Calculated properties

Compound & Case & Functional & Remark & Difference in vacuum energy level, positively poled face minus negatively poled face [eV] & ΔIP vs. bare film (bulk VBM reference, mean of both surfaces) [eV] \\
\hline
free-standing (101) slab of polar orthorhombic (Pca21) HfO$_2$ with 4 cation layers & polar axis c, with 3 H2O taken up on each face and 1 × (H⁺ taken off on the positive face and H⁺ added on the negative face) per 36 Å² cell & r²SCAN+rVV10 & not checked against measurements; sensitive to the arrangement of H & 1.15 & -0.27 \\